Computed values

Task: estimate the r2SCAN+rVV10 result for Mg-doped tetragonal (P42/nmc) Hf0.5Zr0.5O2 with Mg on 3.12% of cation sites and compensating vacancies on 1.56% of O sites (epitaxial constraint: polar phase (001), biaxial strain 0%, orientation of lowest energy for this phase, 1 SQS, Zr16Hf15MgO63).
Answer: mean qB(Mg) 1.77 e, mean qB(Hf) 2.73 e, mean qB(Zr) 2.69 e and mean qB(O) -1.36 e

Q: What does r2SCAN+rVV10 give for polar orthorhombic (Pca21) ZrO2 with Mg on 3.12% of the cation sites and compensating vacancies on 1.56% of the O sites (epitaxial constraint: polar phase (111), biaxial strain +2%, orientation of lowest energy for this phase, 1 SQS, Zr31MgO63)?
A: The mean qB(Mg) is 1.77 e, the mean qB(Zr) is 2.69 e and the mean qB(O) is -1.35 e.

Task: estimate the r2SCAN+rVV10 result for Mg-doped tetragonal (P42/nmc) HfO2 with Mg on 3.12% of cation sites and compensating vacancies on 1.56% of O sites (epitaxial constraint: polar phase (111), biaxial strain -3%, orientation of lowest energy for this phase, 1 SQS, Hf31MgO63) (remark: the tetragonal cell is distorted, and is tetragonal only on average).
Answer: mean qB(Mg) 1.77 e, mean qB(Hf) 2.72 e and mean qB(O) -1.37 e